Computed values

Task: estimate the r2SCAN+rVV10 result for orthorhombic CuMgNiCoSe$_4$ [#35].
Answer: density 5.55 g/cm³, energy above competing phases 150 meV/atom, cohesive energy 3.80 eV/atom and states at Fermi level 0.49 per eV per atom